formula & symmetry & method & ΔHf [eV per atom] \\
\hline
trigonal ScInPbBr6 & P312 & SevenNet-l3i5 (machine-learned potential) & -1.33 \\